## (310) AgSn4Se5 surface (I4/m)
r²SCAN+rVV10 results
γ_surf: 0.40 J/m2

## (100) Mg3Nb2O8 surface (I41/a)
DFT-r2SCAN results
γ_surf: 1.14 J/m2

## (001) Sr2Ni surface (C2/m)
DFT-r2SCAN results
γ_surf: 0.30 J/m2

## (10-10) cadmium hydroxide bromide surface (P63mc)
r²SCAN+rVV10 results
γ_surf: 0.39 J/m2

## (110) Ta3Ru4Cu surface (Im-3m)
DFT-r2SCAN results
γ_surf: 2.63 J/m2

## cerussite (PbCO3) (Pnma), (211) surface
r²SCAN+rVV10 results
γ_surf: 0.46 J/m2

## (11-20) YBiSe3 surface (R3m)
DFT-r2SCAN results
γ_surf: 0.61 J/m2

## (101) ordered Mg0.5Hg0.5SiP2 surface (I-4)
DFT-r2SCAN results
γ_surf: 0.85 J/m2

## (10-14) SmSc(BO3)2 surface (R-3)
DFT-r2SCAN results
γ_surf: 0.88 J/m2

## (0001) TaSe surface (R-3m)
r²SCAN+D4 results
γ_surf: 0.15 J/m2

## (110) Li4OsO5 surface (I4/m)
DFT-r2SCAN results
γ_surf: 0.54 J/m2

## SrAg8Al4 (I4/mmm), (100) surface
DFT-r2SCAN results
γ_surf: 0.98 J/m2

## (11-20) MgTi3Co4 surface (R-3m)
DFT-r2SCAN results
γ_surf: 2.25 J/m2

## (013) Ho2Ni2Al surface (Immm), spin-unpolarized
DFT-r2SCAN results
γ_surf: 1.46 J/m2

## (120) Al2SiTe surface (Pna21)
r²SCAN+rVV10 results
γ_surf: 0.75 J/m2

## (010) RbBiZnTe3 surface (Cmcm)
DFT-r2SCAN results
γ_surf: 0.21 J/m2

## (01-15) MnCo2Al4 surface (R-3m)
DFT-r2SCAN results
γ_surf: 2.01 J/m2

## (001) Ag2MgSiS4 surface (I-42m)
r²SCAN+rVV10 results
remark: may be polar
γ_surf: 1.33 J/m2

## Mg8In (I4/mmm), (411) surface
DFT-r2SCAN results
remark: perhaps lowered by a distortion
γ_surf: 0.67 J/m2

## (110) MnPd12Bi3 surface (Im-3m)
DFT-r2SCAN results
γ_surf: 1.20 J/m2

## (13-1) Cu2ZnSnTe2Se2 surface (C2)
r²SCAN+rVV10 results
γ_surf: 0.53 J/m2

## (120) Zr3Si surface (P42/n)
DFT-r2SCAN results
γ_surf: 1.86 J/m2

## (100) WSi surface (P213)
DFT-r2SCAN results
γ_surf: 2.50 J/m2

## (11-23) ordered Cd0.2Zn0.8S surface (R3m)
r²SCAN+rVV10 results
γ_surf: 0.76 J/m2